Calculated properties

a vacant N site near the interface of SiO2 on both polar faces of GaN (d = 1.3 Å into GaN, interface 1: Ga-polar GaN(0001)/SiO2) was studied in HISS (remark: one site in one model; one charge is only metastable; the same calculation in HSE06 missed its lab check), where its E(-2/-3) − EV, with EV of GaN equals 4.60 eV.
Within r2SCAN, a dangling bond on an N atom bonded to three Ga, near the Al2O3–GaN(0001) interface (N-face GaN(000-1)/Al2O3, interface no. 2, 1.3 Å on the GaN side) (remark: one site in one model; the same calculation in HSE06 failed its lab check on Si and SiC) is found to have an E(0/-1) − EV, with EV of GaN of 0.83 eV.
interstitial H near the interface of Si3N4 on the polar faces of GaN (5.4 Å into the GaN from interface 2, the N face, (000-1), of GaN against Si3N4, bonded to 1 Ga + 1 N at charge +1, bonded to 3 Ga at charge -1) was studied in HSE06 (remark: one site in one model; one charge is only metastable; the H stays a proton, with its electrons on the stack's own atoms; this method missed its lab check), where its E(+1/0) − EV, with EV of GaN equals 3.44 eV, its EC − Et (+1/0, GaN) equals -0.23 eV, its +1/0 trap level above the valence band edge of amorphous Si3N4 equals 3.19 eV and its depth of the (+1/0) defect level below the conduction band edge of amorphous Si3N4 equals 1.25 eV.
interstitial H in the near-interface region of a pseudomorphic Al0.25Ga0.75N/GaN(0001) heterostructure (0.1 Å into the Al0.25Ga0.75N from interface 2, the N face, (000-1), of GaN against Al0.25Ga0.75N, bonded to 1 Ga + 1 N at charge +1, bonded to 1 Al + 2 Ga at charge -1) was studied in TASK (remark: one site in one model; its depth differs with its charge; the same calculation in HSE06 missed its lab check), where its E(+1/-1) − EV, with EV of GaN equals 2.31 eV.